| crystal | symmetry | case | method | result |
|---|---|---|---|---|
| ordered Nb<sub>0.5</sub>Ta<sub>0.5</sub>S<sub>1.75</sub>Te<sub>0.25</sub> | Pm | - | rVV10 | density of states N(E) averaged over approximately E<sub>F</sub> ± 0.4 eV 0.676 states/eV per atom; G<sub>VRH</sub> 20.53 GPa; VRH Young's modulus 53.69 GPa; Poisson's ratio (Hill) 0.308 |
| Ni<sub>2</sub>TaW<sub>5</sub> | P-4m2 | - | DFT-r2SCAN | density of states N(E) averaged over approximately E<sub>F</sub> ± 0.2 eV 1.127 states/eV per atom |
| Mn<sub>3</sub>MoPd<sub>12</sub> | P4/mmm | pressure: 6 GPa | OFR2 | density of states N(E) averaged over approximately E<sub>F</sub> ± 0.4 eV 0.787 states/eV per atom; spin polarisation of the electronic states near the Fermi level 13.77 %; largest atomic spin magnetic moment 3.968 μB |
| Ir<sub>6</sub>NiRu | P4/mmm | - | DFT-HSE06 | density of states N(E) averaged over approximately E<sub>F</sub> ± 0.2 eV 0.709 states/eV per atom |